Computed values

formula & symmetry & case & theory & remark & closest Cl-B contact [Å] & closest Cl-Nb contact [Å] & distance from Cl to the nearest ideal B lattice site [Å] & jump length of Cl [Å] \\
\hline
NbB2 & P6/mmm & Cl migration by the interstitial mechanism, at the highest saddle for diffusion in three dimensions, Cl next to 2 B and 2 Nb & r2SCAN & the real crystal is probably full of vacancies, unlike this ideal one & 1.71 & 2.22 & 1.10 & 1.04 \\